Simulation summary

Calculations on a surface Zn atom (bonded to 4 O; 1.1 Å below the adsorbate-free surface's top heavy atom) beside intact adsorbed WF6 on non-crystalline InGaZnO₄ carrying 6.9 OH per nm² of surface (0.86 nm⁻² coverage) with r²SCAN ΔSCF on r²SCAN+rVV10 geometries (remark: its lab check passed, but had no case like this; one small patch, and a learned potential made the glass; the surface is metastable, as it has a lower form; a bond of the surface opens) yield a ΔBE(Zn 2p3/2) vs. the substrate peak of 1.08 eV, an initial-state component of the Zn 2p3/2 binding energy shift with respect to the substrate line of 0.83 eV and a final-state contribution to the Zn 2p3/2 core-level shift relative to the substrate peak of 0.25 eV.